Simulation summary

Calculations on a layer of atomic N on the Mo/Si-terminated tetragonal MoSi2(110) surface (9.3 at./nm² of N) with r2SCAN+rVV10 on rescaled rev-vdW-DF2 geometries (remark: the same calculation in rev-vdW-DF2 missed its lab check on pure metals; the layer reconstructs the surface, and other reconstructions may be lower; metastable, as a structure with another adatom moved lies lower) yield an average N adsorption energy referenced to gaseous NH₃ less 3/2 H₂, negative if exothermic of 0.28 eV.